First-principles data

When Fe3Ru (P4/mmm) is calculated with r²SCAN, the reflectance (λ = 450 nm) is 55 %, the reflectance (λ = 550 nm) is 56 %, the reflectance (λ = 633 nm) is 58 % and the reflectance (λ = 650 nm) is 58 %.
When barium indium germanide (Ba<sub>3</sub>In<sub>2</sub>Ge<sub>4</sub>) (C2/m, no. 12) is calculated with r²SCAN, the reflectance (λ = 450 nm) is 42 %, the reflectance (λ = 550 nm) is 42 %, the reflectance (λ = 633 nm) is 39 % and the reflectance (λ = 650 nm) is 39 %.
We ran r²SCAN on BaMgPdAu (R3m) and found that its reflectance (λ = 450 nm) is 45 %, its reflectance (λ = 550 nm) is 56 %, its reflectance (λ = 633 nm) is 58 % and its reflectance (λ = 650 nm) is 58 %.
We ran r²SCAN on LaScAg<sub>2</sub> intermetallic (P4/mmm, no. 123) and found that its reflectance (λ = 450 nm) is 51 %, its reflectance (λ = 550 nm) is 47 %, its reflectance (λ = 633 nm) is 53 % and its reflectance (λ = 650 nm) is 55 %.
When Y<sub>4</sub>Ag<sub>3</sub>Sn intermetallic (I4/mmm, no. 139) is calculated with r²SCAN, the reflectance (λ = 450 nm) is 39 %, the reflectance (λ = 550 nm) is 47 %, the reflectance (λ = 633 nm) is 50 % and the reflectance (λ = 650 nm) is 51 %.
When VMo<sub>2</sub>Al intermetallic (Ama2, no. 40) is calculated with r²SCAN, the reflectance (λ = 450 nm) is 59 %, the reflectance (λ = 550 nm) is 58 %, the reflectance (λ = 633 nm) is 58 % and the reflectance (λ = 650 nm) is 58 %.
We ran r²SCAN on La2Pd5Zn2 (P4/mmm) and found that its reflectance (λ = 450 nm) is 49 %, its reflectance (λ = 550 nm) is 43 %, its reflectance (λ = 633 nm) is 48 % and its reflectance (λ = 650 nm) is 50 %.
When La<sub>2</sub>MgGa intermetallic (Cmcm, no. 63) is calculated with r²SCAN, the reflectance (λ = 450 nm) is 62 %, the reflectance (λ = 550 nm) is 63 %, the reflectance (λ = 633 nm) is 61 % and the reflectance (λ = 650 nm) is 60 %.
When Ba2Ga5Ge3 (Ibam) is calculated with r²SCAN, the reflectance (λ = 450 nm) is 60 %, the reflectance (λ = 550 nm) is 56 %, the reflectance (λ = 633 nm) is 52 % and the reflectance (λ = 650 nm) is 51 %.
We ran r2SCAN+rVV10 on SrRhBi<sub>3</sub> intermetallic (Pmn2<sub>1</sub>, no. 31) and found that its reflectance (λ = 450 nm) is 50 %, its reflectance (λ = 550 nm) is 51 %, its reflectance (λ = 633 nm) is 52 % and its reflectance (λ = 650 nm) is 52 %.
We ran r²SCAN on bismuth gold oxide (Bi<sub>4</sub>Au<sub>3</sub>O<sub>12</sub>) (Im-3, no. 204) and found that its reflectance (λ = 450 nm) is 20 %, its reflectance (λ = 550 nm) is 32 %, its reflectance (λ = 633 nm) is 22 % and its reflectance (λ = 650 nm) is 20 %.
We ran r²SCAN on iron cobalt boride (Fe<sub>2</sub>CoB<sub>2</sub>) (P4/mbm, no. 127) and found that its reflectance (λ = 450 nm) is 51 %, its reflectance (λ = 550 nm) is 51 %, its reflectance (λ = 633 nm) is 53 % and its reflectance (λ = 650 nm) is 53 %.
When TiFeCuGa intermetallic (F-43m, no. 216) is calculated with r²SCAN, the reflectance (λ = 450 nm) is 49 %, the reflectance (λ = 550 nm) is 46 %, the reflectance (λ = 633 nm) is 44 % and the reflectance (λ = 650 nm) is 45 %.
We ran r²SCAN on scandium rhodium germanide (ScRh<sub>4</sub>Ge<sub>6</sub>) (I-42m, no. 121) and found that its reflectance (λ = 450 nm) is 49 %, its reflectance (λ = 550 nm) is 49 %, its reflectance (λ = 633 nm) is 47 % and its reflectance (λ = 650 nm) is 47 %.
We ran r²SCAN on Y<sub>3</sub>RhPt<sub>2</sub>AlSn<sub>2</sub> (Amm2, no. 38) and found that its reflectance (λ = 450 nm) is 49 %, its reflectance (λ = 550 nm) is 49 %, its reflectance (λ = 633 nm) is 47 % and its reflectance (λ = 650 nm) is 46 %.
When Sr2Mg5Ag4 (Immm) is calculated with r²SCAN, the reflectance (λ = 450 nm) is 73 %, the reflectance (λ = 550 nm) is 78 %, the reflectance (λ = 633 nm) is 80 % and the reflectance (λ = 650 nm) is 81 %.